{"formula": "potarite (PdHg)", "sg": "#123", "case": "ε_biax = +4.5% in the (001) plane", "experiment": "unstrained PdHg (potarite, P4/mmm): density 15.03 g/cm³; unstrained PdHg (potarite, tetragonal, P4/mmm): a = 3.02, c = 3.706 Å", "xc": "DFT-PBE", "lattice constant a [angstrom]": 3.223, "c lattice constant [angstrom]": 3.514, "density [g/cm³]": 13.97, "mean nearest-neighbour distance [angstrom]": 2.877, "smallest first-neighbour distance of palladium [angstrom]": 2.877, "maximum first-shell bond length around palladium [angstrom]": 3.223}
{"formula": "WSiGe", "sg": "#153", "case": "+1.5% [0001] uniaxial strain, lateral dimensions fixed", "xc": "DFT-r2SCAN", "remark": "without LO-TO splitting", "highest optical phonon frequency at Γ [1/cm]": 342}
{"formula": "PbHgSSe", "sg": "#25", "case": "external pressure of 3 GPa", "xc": "SCAN", "calculated VBM–CBM gap [eV]": 0.0}
{"formula": "ordered In0.5Ga0.5Te", "sg": "#186", "xc": "r²SCAN+rVV10", "ΔEf [eV atom⁻¹]": -0.4}
{"formula": "cubic SrTiO3", "sg": "Pm-3m", "case": "-1% uniaxial strain along [001]", "experiment": "unstrained SrTiO3 (Pm-3m): smallest direct gap 3.74 eV (photoelectrolysis quantum efficiency)", "xc": "vdW-DF", "calculated minimum direct band gap [eV]": 2.184}
{"formula": "Zn2GaIn3O8", "sg": "#166", "case": "ε_biax = -1.2% in the (0001) plane", "xc": "PET-OMat-S (machine-learned potential)", "mean atomic volume [Å3/atom]": 12}
{"formula": "Cs2LiInCl6", "sg": "#166", "xc": "DFT-PBEsol", "calculated VBM–CBM gap [eV]": 3.4}
{"formula": "Ti2CSi", "sg": "#166", "case": "ε_biax = +0.75% in the (10-10) plane", "xc": "MACE-MPA-0 (machine-learned potential)", "mean atomic volume [Å3/atom]": 13}
{"formula": "C54 RuAl2", "xc": "DFT-r2SCAN", "ΔEf [eV atom⁻¹]": -0.8}
{"formula": "Mg3ZnO4", "sg": "P4/mmm", "xc": "DFT-PBE", "mean atomic volume [Å3/atom]": 10}
{"formula": "TiWTaC3", "sg": "P3m1", "case": "-0.5% biaxial strain in the (0001) plane", "xc": "DFT-r2SCAN", "electronic density of states near the Fermi level (within about 0.2 eV) [states/eV per atom]": 0.327}
{"formula": "Mg4ReGa", "sg": "#216", "xc": "AM05", "calculated VBM–CBM gap [eV]": 0.0}
{"formula": "CsSnClIBr", "sg": "P4/mmm", "case": "+2.4% uniaxial strain along [100]", "xc": "PET-OMAD-S (machine-learned potential)", "mean atomic volume [Å3/atom]": 40}
{"formula": "β-quartz GeO2", "sg": "P6222", "experiment": "GeO2 (phase not stated): formation enthalpy -580 kJ/mol, or -2.004 eV/atom (298 K)", "xc": "PBE+D3", "ΔEf [eV atom⁻¹]": -1.5}
{"formula": "MgZnO2", "sg": "R-3m", "case": "-2.4% biaxial strain in the (0001) plane", "xc": "DFT-PBE", "lattice constant a [angstrom]": 2.969, "c lattice constant [angstrom]": 15.02, "density [g/cm³]": 5.289, "mean nearest-neighbour distance [angstrom]": 2.109, "smallest first-neighbour distance of oxygen [angstrom]": 2.095, "maximum first-shell bond length around oxygen [angstrom]": 2.151}
{"formula": "PtLiSi", "sg": "#216", "xc": "DFT (LDA)", "mean atomic volume [Å3/atom]": 15}
{"formula": "NaNbS2", "sg": "#194", "xc": "DFT-r2SCAN", "hole effective mass mh* harmonically averaged over directions [m_e]": 0.633}
{"formula": "K6ZnTe4", "sg": "#186", "xc": "DFT-PBE", "B0 [GPa]": 15}
{"formula": "ZrW", "sg": "Cmmm", "xc": "DFT-PBE", "electronic density of states near the Fermi level (within about 0.2 eV) [states/eV per atom]": 1.246, "⟨vF⟩ [10⁵ m/s]": 5.014, "Voigt–Reuss–Hill shear modulus [GPa]": 47.75, "Hill-averaged Young's modulus [GPa]": 130.9, "Poisson's ratio (Voigt–Reuss–Hill average)": 0.371, "speed of sound (longitudinal, polycrystalline) [km/s]": 4.361}
{"formula": "Ga2Al3P3As2", "sg": "#8", "xc": "DFT-PBE", "ΔEf [eV atom⁻¹]": -0.5}
{"formula": "Ti2NBr", "sg": "#25", "case": "ε_biax = +0.75% in the (001) plane", "xc": "DFT-PBE", "electronic density of states near the Fermi level (within about 0.2 eV) [states/eV per atom]": 0.575, "⟨vF⟩ [10⁵ m/s]": 2.178, "strain energy Es [meV/atom]": 1.340, "average in-plane normal stress (+ tensile, − compressive) [GPa]": 2.157}
{"formula": "Ta2Nb2V2C5N", "sg": "#6", "case": "+2% biaxial strain parallel to (001), zero out-of-plane strain", "xc": "DFT (LDA)", "electronic density of states near the Fermi level (within about 0.4 eV) [states/eV per atom]": 0.485}
{"formula": "HfGe2SiO8", "sg": "#3", "xc": "SCAN", "remark": "doubtful: it includes the strain energy of another functional's geometry", "ΔEf [eV atom⁻¹]": -2.6}
{"formula": "MnBiSbTe4", "case": "sheet", "xc": "DFT-PBEsol", "maximum spin magnetic moment on a single atom [μB]": 4.134}